Compound  Symmetry  System  Theory  Remark  Result
4H-CSi  -  Ru interstitial, net spin 1 μB at charge +1 and 0 μB at charge 0, in a metastable form at charge 0  HSE06  one charge is never the lowest (negative U); a lower electronic state was found; such values missed their lab check  Franck–Condon relaxation energy in charge state +1 after a vertical transition from charge state 0 0.81 eV; Huang-Rhys parameter for charge state +1, from the relaxed geometry of charge state 0 31; effective phonon energy ħΩ in charge state +1, along the +1/0 configuration coordinate 24 meV; Franck–Condon relaxation energy in charge state 0 after a vertical transition from charge state +1 0.55 eV; Huang-Rhys parameter for charge state 0, from the relaxed geometry of charge state +1 19; effective phonon energy ħΩ in charge state 0, along the +1/0 configuration coordinate 25 meV
quartz (O$_2$Si)  P3$_2$21  Hf–F defect pair (Hf$_{Si}$–F$_{O}$), net spin 1 μB at charge 0 and 0 μB at charge -1, in a metastable form at charge -1  HISS  it has rearranged away from the named sites; one charge is never the lowest (negative U); such values missed their lab check  Franck–Condon relaxation energy in charge state 0 after a vertical transition from charge state -1 1.94 eV; Franck–Condon relaxation energy in charge state -1 after a vertical transition from charge state 0 2.16 eV
diamond cubic Si  Fd-3m  Ge on Si's site next to interstitial F, net spin 1 μB at charge 0 and 0 μB at charge -1, in a metastable form at charge 0  DD-r2SCAN  one charge is never the lowest (negative U); the pair isn't bound at some charges; from an extrapolated curve; such values missed their lab check  Franck–Condon relaxation energy in charge state 0 after a vertical transition from charge state -1 0.14 eV; Huang-Rhys parameter for charge state 0, from the relaxed geometry of charge state -1 5.4
wurtzite OZn  P6$_3$mc  P-on-O substitution, net spin 0 μB at charge +5 and 1 μB at charge +4, in a metastable form at charge +5  r2SCAN  it has rearranged away from the named sites; the same atoms are lower as another defect; one charge is never the lowest (negative U); an unsure charge correction; from an extrapolated curve; such values missed their lab check  Franck–Condon relaxation energy in charge state +4 after a vertical transition from charge state +5 0.94 eV; Huang-Rhys parameter for charge state +4, from the relaxed geometry of charge state +5 51
zinc-blende GaAs  F-43m  Na on Ga's site, net spin 1 μB at charge -1 and 0 μB at charge -2  DD-r2SCAN  from an extrapolated curve; such values missed their lab check  Franck–Condon relaxation energy in charge state -1 after a vertical transition from charge state -2 0.20 eV; Huang-Rhys parameter for charge state -1, from the relaxed geometry of charge state -2 19
beta-Si3N4  P63/m  Ge on Si's site next to Ge on Si's site, net spin 1 μB at charge -1 and 0 μB at charge -2, in a metastable form at charge -1  DD-r2SCAN  it has rearranged away from the named sites; one charge is never the lowest (negative U); such values missed their lab check  Franck–Condon relaxation energy in charge state -1 after a vertical transition from charge state -2 1.25 eV; Huang-Rhys parameter for charge state -1, from the relaxed geometry of charge state -2 52; effective phonon energy ħΩ in charge state -1, along the -1/-2 configuration coordinate 21 meV; Franck–Condon relaxation energy in charge state -2 after a vertical transition from charge state -1 1.58 eV; Huang-Rhys parameter for charge state -2, from the relaxed geometry of charge state -1 54; effective phonon energy ħΩ in charge state -2, along the -1/-2 configuration coordinate 26 meV
indium gallium zinc oxide (InGaZnO$_4$)  P2/m  Sn–N defect pair (Sn$_{In}$–N$_{O}$), with its cations ordered, on the In site with 6 O neighbours at a mean 2.19 Å and the O site with 3 In + 1 Zn neighbours at a mean 2.12 Å, net spin 2 μB at charge +2 and 1 μB at charge +1, in a metastable form at charge +1  HISS  one charge is never the lowest (negative U); the pair isn't bound at some charges; such values missed their lab check  Franck–Condon relaxation energy in charge state +2 after a vertical transition from charge state +1 1.07 eV; Huang-Rhys parameter for charge state +2, from the relaxed geometry of charge state +1 39; effective phonon energy ħΩ in charge state +2, along the +2/+1 configuration coordinate 23 meV; Franck–Condon relaxation energy in charge state +1 after a vertical transition from charge state +2 1.33 eV; Huang-Rhys parameter for charge state +1, from the relaxed geometry of charge state +2 40; effective phonon energy ħΩ in charge state +1, along the +2/+1 configuration coordinate 29 meV
corundum (Al$_2$O$_3$)  -  F-on-O substitution, net spin 1 μB at charge 0 and 0 μB at charge -1  HSE06  one charge is never the lowest (negative U); it has rearranged away from the named sites; such values missed their lab check  Franck–Condon relaxation energy in charge state 0 after a vertical transition from charge state -1 2.67 eV
beta-Ga2O3  C2/m  Ti on Ga's site next to a vacancy of O, on the Ga site with 6 O neighbours at a mean 2.00 Å and the O site with 3 Ga neighbours at a mean 1.87 Å, net spin 0 μB at charge +1 and 1 μB at charge 0  r2SCAN  the pair isn't bound at some charges; from an extrapolated curve; such values missed their lab check  Franck–Condon relaxation energy in charge state 0 after a vertical transition from charge state +1 0.99 eV; Huang-Rhys parameter for charge state 0, from the relaxed geometry of charge state +1 25
C  Fd-3m  As on C's site next to interstitial H, net spin 0 μB at charge +2 and 1 μB at charge +1  DD-r2SCAN  the pair isn't bound at some charges; such values missed their lab check  Franck–Condon relaxation energy in charge state +2 after a vertical transition from charge state +1 0.42 eV; Huang-Rhys parameter for charge state +2, from the relaxed geometry of charge state +1 7.2; effective phonon energy ħΩ in charge state +2, along the +2/+1 configuration coordinate 59 meV; Franck–Condon relaxation energy in charge state +1 after a vertical transition from charge state +2 1.79 eV; Huang-Rhys parameter for charge state +1, from the relaxed geometry of charge state +2 17; effective phonon energy ħΩ in charge state +1, along the +2/+1 configuration coordinate 104 meV
anatase TiO2  I41/amd  Fe on Ti's site, net spin 5 μB at charge -1 and 4 μB at charge -2  r2SCAN  one charge would lose its carrier to a band; depends on the cell's size; such values missed their lab check  Franck–Condon relaxation energy in charge state -1 after a vertical transition from charge state -2 0.30 eV; Huang-Rhys parameter for charge state -1, from the relaxed geometry of charge state -2 3.4; effective phonon energy ħΩ in charge state -1, along the -1/-2 configuration coordinate 62 meV; Franck–Condon relaxation energy in charge state -2 after a vertical transition from charge state -1 0.28 eV; Huang-Rhys parameter for charge state -2, from the relaxed geometry of charge state -1 3.2; effective phonon energy ħΩ in charge state -2, along the -1/-2 configuration coordinate 51 meV
monoclinic HfO$_2$  P2$_1$/c  Si–Si defect pair (Si$_{Hf}$–Si$_{Hf}$), net spin 1 μB at charge -1 and 0 μB at charge -2  r2SCAN  one charge is never the lowest (negative U); such values missed their lab check  Franck–Condon relaxation energy in charge state -1 after a vertical transition from charge state -2 1.20 eV; Huang-Rhys parameter for charge state -1, from the relaxed geometry of charge state -2 26; effective phonon energy ħΩ in charge state -1, along the -1/-2 configuration coordinate 40 meV; Franck–Condon relaxation energy in charge state -2 after a vertical transition from charge state -1 0.98 eV; Huang-Rhys parameter for charge state -2, from the relaxed geometry of charge state -1 23; effective phonon energy ħΩ in charge state -2, along the -1/-2 configuration coordinate 36 meV